Ta2MnPbLiS5 (P3m1), double counting: fixed, kelvin: 600
functional: r2SCAN+DMFT at 600 K with a fixed double counting
proportion of states on the magnetic ions at the poorer edge of the DMFT band gap, defined as 0 if the gap is absent or set by a broad band: 0.00 %